Calculated properties

We ran r2SCAN+rVV10 on Er7FeI12 (R-3, #148) and found that its EFG Vzz (Fe) is 9.35 ×10²¹ V/m² and its (Vxx − Vyy)/Vzz at the Fe site is 0.08. We ran r2SCAN+U on Ba4LaO12Pu3 (C2/m, #12) and found that its Pu 6d orbital occupancy per atom is 1.5, its mean energy of the filled plutonium 6d states measured from the valence band edge is -3.50 eV, its Pu 5f orbital occupancy per atom is 4.8, its mean energy of the filled plutonium 5f states measured from the valence band edge is -1.54 eV, its O 2p orbital occupancy per atom is 4.9 and its mean energy of the filled oxygen 2p states measured from the valence band edge is -2.66 eV. We ran r2SCAN+rVV10 on Ag6S2Te (C2/m, #12) (remark: elastically unstable) and found that its C44 is 5.7 GPa, its C55 is 13.7 GPa, its C66 is -2.0 GPa, its C15 is 10.8 GPa, its C25 is 7.8 GPa and its C35 is 15.1 GPa. We ran DFT-r2SCAN on CaOSZn (Cmc21, #36) and found that its Zn 3d orbital occupancy per atom is 9.9, its mean energy of the filled zinc 3d states measured from the valence band edge is -5.33 eV, its O 2p orbital occupancy per atom is 5.4, its mean energy of the filled oxygen 2p states measured from the valence band edge is -2.29 eV, its S 3p orbital occupancy per atom is 5.4 and its mean energy of the filled sulfur 3p states measured from the valence band edge is -1.83 eV.